DFT results

olivine-type LiInGeO₄ by r²SCAN shifted to the HSE06 gap -> long-wavelength index of refraction 1.81, ε_inf 3.26, RI at 589 nm 1.83, optical birefringence (λ → ∞) 0.039, optical anisotropy Δn (589 nm) 0.039, Abbe no. 40